First-principles data

Within HSE06 on r2SCAN geometries, a Ga atom (bonded to 4 O; 3.18 Å from the defect) at an O vacancy holding one H (charge -1; as H on metal; the missing O was bonded to 2 Ga and 2 Zn; nearest metals Zn at 1.3 Å, Zn at 1.6 Å, Ga at 2.3 Å, In at 2.8 Å and Ga at 3.2 Å) in amorphous InGaZnO4 (cooled at 3 K/ps) (remark: such values missed their lab check; a learned potential made the glass; it may ionize in a larger cell; metals trap two of the electrons, and in HSE06 such forms are almost never as stable as charge +1) is found to have a quadrupole coupling C_Q of ⁷¹Ga of 21.8 MHz.
the aqueous cleavage of the Si-O bond of Si(OH)2(O⁻)-OSiH3 (a cluster model of SiO2 in an alkali) by HF with H3O⁺ (3 further explicit waters, etchant at 1 mol/L, its parts already together, associative path) was studied in B3LYP-D4/C-PCM (remark: this method missed its lab check), where its Gibbs energy rise at 25 °C (between the two points that set ωB97M-V's barrier) equals 47.7 kJ/mol.
a two-atom system of uncharged In and Ir in free space (lowest electronic state found, spin-unrestricted) was studied in scalar-relativistic MP2 (remark: unlike r2SCAN's), where its net number of unpaired spins (1.8 Å apart) equals 0.00.
Within r2SCAN on r2SCAN+rVV10 geometries, a surface O atom (bonded to 2 H and Hf; donating an H bond to O; 0.1 Å above the adsorbate-free surface's top heavy atom) beside intact adsorbed AlEt3 on monoclinic HfO2(-111) hydroxylated to 2.3 bridged and 2.3 terminal OH groups/nm² (coverage 0.76 per nm²) (remark: a bond of the surface opens) is found to have a Bader charge of O (ground state) of -1.32 e and a Bader charge of O (with the core hole, counting its charge) of -0.95 e.
a near-interface Ga dangling bond backed by three N, SiO2 on the polar faces of Al0.25Ga0.75N (0.6 Å into the Al0.25Ga0.75N from interface 1, the metal face, (0001), of Al0.25Ga0.75N against SiO2) was studied in HISS (remark: one site in one model; shallow levels aren't counted), where its stable charge with the Fermi level at the VBM of Al0.25Ga0.75N equals 1 e and its stable charge with the Fermi level at the CBM of Al0.25Ga0.75N equals -1 e.
Within DFT (r2SCAN), wurtzite AlN containing 4.17 at.% boron relative to total cations ((0001) film at -2% biaxial strain, one quasi-random Al46B2N48 cell, single domain) (remark: not checked against measurements) is found to have an elastic constant C11 of 456 GPa, an elastic constant C12 of 171 GPa, an elastic constant C13 of 111 GPa, an elastic constant C33 of 448 GPa and an elastic constant C44 of 118 GPa.
the electron-induced heterolytic dissociation Co(CO)(NO)(PH3) → Co(CO)(NO)⁻ + PH3⁺ in the gas phase was studied in B2GP-PLYP-D3(BJ)//ωB97X-D3(BJ) (remark: not checked against measurements), where its thermochemical threshold energy at 0 K equals 9.62 eV.
the gas-phase dissociation SiF2(OSiH3)⁺ → SiF(OSiH3)⁺ + F was studied in ωB97M-V//ωB97X-D3(BJ) (remark: not checked against measurements), where its dissociation energy at 0 K equals 6.14 eV.
Within r2SCAN with HSE06 band edges + a polaron self-interaction correction, a gallium-for-germanium substitution (Ga(Ge)) in alpha-quartz germania (remark: such peaks were too low in GaN; this method missed its lab check on levels) is found to have an emission peak if radiative (electron capture at charge 0) of 2.01 eV.
Ti impurity in Mo2N (dimolybdenum nitride) (space group I4_1/amd) (rich limits set by the pure elements or spontaneous vacancies, ignoring other compounds) was studied in DFT (r2SCAN) (remark: not checked against measurements; the host's order may not be its lowest; the perfect host can distort, which makes this less sure; a lower, rearranged form of the interstitial may be missing; this route is in doubt), where its equilibrium activation energy of diffusion as an interstitial, from its most stable site (Mo-rich) equals 7.72 eV and its equilibrium activation energy of diffusion as an interstitial, from its most stable site (N-rich) equals 7.74 eV.
Within r2SCAN+rVV10, a 5-layer stack of H-MoTe2 in AbA CaC AbA CaC AbA stacking (sites lettered from the bottom, anions in capitals) (remark: not checked against measurements) is found to have an interlayer binding energy (per interface) of 21.63 meV/Å², an electrostatic potential step (vacuum above minus below) of 0.0 mV and an out-of-plane 2D polarization (positive upward) of 0.000 pC/m.
Within DFT (r2SCAN), grain-boundary Bi in fcc Cu, S11 (113)[1-10] symmetric tilt boundary (one solute atom per 0.85 nm²) (remark: only its sign was checked against measurements) is found to have a Rice-Wang change in the work of separation per solute atom (negative if embrittling) (solute at its most stable site on either fracture surface) of -2.52 eV and a change in the work of separation per area (solute at its most stable site on either fracture surface) of -0.48 J/m².
the gas-phase dissociative ionization e⁻ + ZnI → Zn + I⁺ + 2 e⁻ was studied in r2SCAN-D4//ωB97X-D3(BJ) (remark: not checked against measurements), where its thermochemical threshold energy at 0 K equals 11.68 eV.
Within transition-state theory on PBEsol with r2SCAN+rVV10's prefactor, an individual Ru ad-atom on Ru(0001) whose topmost layer has one in four atoms replaced by Au (remark: not checked against measurements; the added element's arrangement is assumed) is found to have a rate per path of hopping in the easiest direction (25 °C) of 3e-16 s⁻¹, a rate per path of hopping in the easiest direction (100 °C) of 1.4e-10 s⁻¹, a rate per path of hopping in the easiest direction (250 °C) of 0.00043 s⁻¹ and a rate per path of hopping in the easiest direction (400 °C) of 1.7 s⁻¹.
Within scalar-relativistic PBE0, a two-atom system of uncharged H and Sr in free space (lowest electronic state found, relative to the separate atoms) (remark: not checked against measurements) is found to have an interaction energy (0.25 Å apart) of 502.1 eV, an interaction energy (0.3 Å apart) of 344.1 eV, an interaction energy (0.35 Å apart) of 248.9 eV, an interaction energy (0.4 Å apart) of 186.1 eV, an interaction energy (0.45 Å apart) of 141.6 eV and an interaction energy (0.5 Å apart) of 108.8 eV.
Within optB88-vdW//rev-vdW-DF2, CHCHCHCCHCO_ads on iridium (111) (remark: the same calculation in rev-vdW-DF2 missed its lab check) is found to have a formation energy (against CH4(g), H2O(g) and H2(g)) of 5.79 eV.
F⁻-induced Si–O bond scission in the SiO2 model cluster Si(OH)3-OSi(OH)3 in water (no further explicit waters, etchant at 1 mol/L, associative path) was studied in DLPNO-CCSD(T)/CBS//B3LYP-D4 plus ωB97M-V/SMD solvation (remark: this method missed its lab check; with so few waters the separated reactants lie too high, so the etchant seems too reactive), where its Gibbs energy of the reactant complex relative to the separated reactants (25 °C) equals -66.6 kJ/mol, its Gibbs energy of the first transition state relative to the separated reactants (Si-F forms, 25 °C) equals -41.3 kJ/mol, its Gibbs energy of the intermediate relative to the separated reactants (adduct, 25 °C) equals -67.7 kJ/mol, its Gibbs energy of the second transition state relative to the separated reactants (Si-O breaks, 25 °C) equals -29.5 kJ/mol and its Gibbs energy of the product complex relative to the separated reactants (25 °C) equals -42.0 kJ/mol.
Within r2SCAN+rVV10 on rescaled rev-vdW-DF2 geometries, Ge substituting for one Sc atom at a depth of 4.8 Å in Sc-terminated ScSi(010) (axes c < a < b) (remark: the same calculation in rev-vdW-DF2 missed its lab check on pure metals; run without spin, though it may be magnetic) is found to have a substitution energy (Ge taken from solid Ge, Sc returned to solid Sc) of 3.58 eV.
An interstitial iridium atom (Ir(i)) in zinc blende gallium arsenide (net spin 1 μB at charge 0 and 0 μB at charge -1) was studied in hybrid DFT (HSE06), where its transition level above valence band (0/-1) equals 1.05 eV and its transition level below conduction band (0/-1) equals 0.30 eV.
anatase TiO2 with 1 Dy for Ti and 1 interstitial H in 8 formula units (lowest arrangement found, stress-free, space group P1, the ideal anatase cell's axes a ≤ b) was studied in DFT-PBEsol (remark: the same calculation in r2SCAN+rVV10 missed its lab check; the cell is polar, so this may be a frozen ferroelectric's response), where its soft-mode frequency along a equals 254 cm-1, its soft-mode frequency along b equals 54 cm-1, its soft-mode frequency along c equals 340 cm-1, its soft-mode share of the ionic permittivity along a equals 0.20, its soft-mode share of the ionic permittivity along b equals 0.28 and its soft-mode share of the ionic permittivity along c equals 0.41.
Within r2SCAN+rVV10, a NaCl-type MgO–BeO superlattice with (110) orientation (4 and 2 cation planes in turn, stress-free, space group P21) (remark: not checked against measurements) is found to have a mean bond length of Mg of 2.090 Å, a shortest bond of Mg of 2.013 Å, an effective coordination number of Mg of 5.8, a largest displacement of Mg from its ideal site of 0.35 Å, a mean bond length of Be of 1.550 Å and a shortest bond of Be of 1.529 Å.
gaseous RuCl(NH2) (name: amidochlororuthenium) was studied in binary-encounter-Bethe (BEB) theory on Hartree-Fock orbitals with an ωB97M-V threshold (remark: not checked against measurements; its ionization threshold is unsure; Hartree-Fock's electronic state may differ from DFT's), where its total electron-impact ionization cross section at 70 eV equals 10.8 Å², its total electron-impact ionization cross section at 100 eV equals 10.6 Å², its total electron-impact ionization cross section at 200 eV equals 8.48 Å², its total electron-impact ionization cross section at 500 eV equals 5.04 Å² and its total electron-impact ionization cross section at 1000 eV equals 3.07 Å².
Ni(CO)4 adsorbed on the (010) surface of NiSi with mixed Ni/Si termination (lattice parameters b < a < c) was studied in rev-vdW-DF2, where its zero-point energy change on adsorption equals -0.03 eV, its net Bader charge on the adsorbate equals -2.24 e, its work function change on adsorption (one adsorbate per 1.16 nm²) equals 0.24 eV and its highest harmonic wavenumber of the adsorbate equals 2065 cm-1.
Within HISS, the N_O defect in a-In-Ga-Zn-O with a cation ratio of In:Ga:Zn = 4:1:1 (at an O site originally bonded to In at 2.14 Å, In at 2.18 Å, In at 2.24 Å, In at 2.40 Å) (remark: a learned potential made the glass; not checked against measurements, and a related check on crystals missed; a single hole may be bound too weakly; one site in one model) is found to have an effective correlation energy U of 0.21 eV.
Within B2GP-PLYP-D3(BJ)//ωB97X-D3(BJ), the gas-phase electron-impact dissociative ionization C2F3Br + e⁻ → CFBrCF⁺ (rearranged) + F + 2e⁻ (parent molecule: bromotrifluoroethylene) (remark: this method's mean absolute error is over its lab check's limit; a ground state's spin is unsure) is found to have a thermochemical threshold energy at 0 K of 14.83 eV.
Within DFT-PBEsol, the exchange of a solute Mn atom with a neighboring Mo vacancy in Mo (molybdenum) (space group Im-3m) (2.73 Å jump with fractional vector 0.5, 0.5, 0.5) (remark: not checked against measurements) is found to have an energy barrier of 0.95 eV.
Within DFT (r2SCAN), CSL Σ3 asymmetric tilt grain boundary (441)/(225), common axis [1-10], in fcc aluminum (remark: not checked against measurements) is found to have a work of separation to the crystal's plain, relaxed faces of 1.90 J/m² and a work of cleaving the perfect crystal on the boundary's planes of 2.18 J/m².
Within r2SCAN+rVV10//rev-vdW-DF2, CH2N(ads) → CH2(ads) + N(ads) on Si-terminated RhSi(011) (MnP type, axes b < a < c) (remark: not checked against measurements) is found to have a reaction energy (each species adsorbed separately) of 0.91 eV.
the gas-phase dissociative electron attachment e⁻ + ZnH(NEt2) → Zn(NEt2) + H⁻ was studied in ωB97M-V//ωB97X-D3(BJ) (remark: not checked against measurements), where its thermochemical threshold energy at 0 K equals 2.79 eV.
Si(111) slab with H surface coverage of 5.2 atoms per square nanometre, built from the bare (2×2) surface with adatoms and rest atoms (1.53 nm² cell) was studied in rev-vdW-DF2//r2SCAN+rVV10 (remark: a rebuilt layer, which a real surface needn't reach; r2SCAN+rVV10 missed its lab check on level shifts), where its shift of the vacuum level from the unmodified surface (against the potential deep in the slab) equals -0.09 eV.
the gas-phase dissociation RuCpCl⁺ → RuCl⁺ + Cp was studied in ωB97M-V//ωB97X-D3(BJ) (remark: not checked against measurements; unsure, as CCSD(T) disagrees), where its dissociation energy at 0 K equals 4.74 eV.
Within r2SCAN+rVV10, a free-standing (-111) film of 5 cation layers cut from monoclinic (P21/c) ZrO2 (2×1 cell, bare) (remark: not checked against measurements) is found to have a mean cation Bader charge in cation layer 1 (counted from the surface, mean of both faces) of 2.64 e, a mean cation Bader charge in cation layer 2 (counted from the surface, mean of both faces) of 2.68 e and a mean cation Bader charge in cation layer 3 (counted from the surface, mean of both faces) of 2.68 e.